Computed values

Crystal, Symmetry, System, Functional, Remark, Principal ¹⁷⁷Hf hyperfine value (smallest in size) [MHz], Principal ¹⁷⁷Hf hyperfine value (middle in size) [MHz], Principal ¹⁷⁷Hf hyperfine value (largest in size) [MHz]
monoclinic HfO2, "P21/c, #14", "Nb–F complex (Nb_Hf–F_i), charge +1, spin 1/2, about C1 symmetry, nucleus: Hf with 7 O at 2.06 to 2.22 Å, 2.18 Å from the atom with the most spin", HSE, the isotropic part lacks core polarization, -15.4, -16.5, -18.1